Calculated properties

Ti5Si3 (space group P63/mcm), interstitial H, most stable site, H next to 6 Ti, H taken from H2 gas
functional: PBEsol on rescaled r²SCAN geometries
remark: not checked against measurements
heat of solution without zero-point correction: -0.75 eV
solution energy including r2SCAN zero-point energy: -0.75 eV

reaction Cu(hfac)(cod)* → Cu(cyclo[CH2CH2CHCHCH2CHCHCH])(hfac)* + H* on Al-terminated θ-CuAl2(001) precovered with 15.9 Al per nm², 1.83 nm² cell, cod: 1,5-cyclooctadiene, hfac: hexafluoroacetylacetonate
functional: harmonic transition-state theory on r²SCAN+rVV10//rev-vdW-DF2
remark: the same calculation in rev-vdW-DF2 missed its lab check on clean surfaces' barriers; the surface itself rearranges; may be too fast, as any rise to the separated fragments isn't counted
base-10 logarithm of the forward reaction rate constant in s⁻¹ at 200 °C: -2.6
base-10 logarithm of the forward reaction rate constant in s⁻¹ at 300 °C: 0.2
base-10 logarithm of the forward reaction rate constant in s⁻¹ at 400 °C: 2.2